Calculated properties

r²SCAN run on Ag3ZnIn2 [C2/c] (remark: metallic, and in good metals electrons carry most of the heat) finished: B/G = 3.17, longitudinal acoustic velocity = 3.47 km/s, v_t = 1.63 km/s, average sound speed v_avg = 1.84 km/s, Debye temperature = 205 K, minimum phonon thermal conductivity = 0.53 W/(m·K)
r2SCAN+U+rVV10 run on Rb2MnBr3Cl [Ama2] finished: density-of-states mass of conduction electrons = 0.24 m0, N_C (300 K) = 3e+18 cm^-3, energy distance to the next-lowest conduction band with the same spin orientation = 1.30 eV, spin splitting between the conduction band edges = 0.31 eV, m_h = 7.3 m0, density of states effective mass of holes = 4.0 m0